evGW0@r2SCAN predicts that HfZr2TiO8 [I4/mmm] has a computed minimum direct band gap of 3.536 eV and a median optical transition energy E_med of 9.537 eV.

DFT-r2SCAN predicts that CsK2RhO2 [I4/mmm] has a max. atomic spin moment ms of 1.394 Bohr magnetons.

DFT-PBEsol predicts that Pt4CoAl5 [P4/mmm] (shear strain of +1.5% between the [001] and [100] directions) has a net spin moment of 0.1 μ_B/atom.

PBE+U predicts that EuNiCd4 [Cmcm] has a heat of formation of -0.2 eV per atom.

MVS gives SiGeS4 [P222_1] a computed band gap of 3.6 eV.

DFT-PBEsol gives NbMnAs [P-62m] (remark: not the ground state; doubtful: the cell's symmetry or starting geometry may have kept it from a lower structure) a C44 of 127.1 GPa.

MACE-MPA-0 (machine-learned potential) predicts that BaSr2CaMg4Co4Cd8 [I4/mmm] has an atomic volume of 25 Å3/atom.

r2SCAN+rVV10 gives K2TiN2 [P-3m1] (biaxial ε∥ = -2.4%, (0001) plane) an atomic volume of 17 Å3/atom.

evGW0@r2SCAN gives GeBr3 [R-3] a computed minimum direct band gap of 5.790 eV.

DFT-r2SCAN gives CaScAl4 [Pmma] a mean density of states in a window of roughly ±0.4 eV centred on EF of 0.476 states/eV per atom.

DFT-r2SCAN predicts that TiNiGe [P4/nmm] has a computed band gap of 0.0 eV.

rev-vdW-DF2 predicts that ZrMo3Se2Te6 [P3m1] has an atomic volume of 25 Å3/atom.